Simulation summary

r2SCAN predicts that LaHgPb (space group P6_3mc, No. 186) has a lattice constant a of 5.166 Å, a lattice constant c of 7.571 Å, a density of 10.37 g/cm³ and a mean distance to the nearest neighbour of 3.131 Å.
PBEsol predicts that BaSbH (space group P1, No. 1) (+3% isotropic strain within the (010) plane) has a lattice constant a of 5.525 Å, a lattice constant b of 5.381 Å, a lattice constant c of 6.736 Å, a density of 5.018 g/cm³, a mean distance to the nearest neighbour of 2.146 Å and a shortest distance from Sb to its first shell of neighbours of 2.660 Å.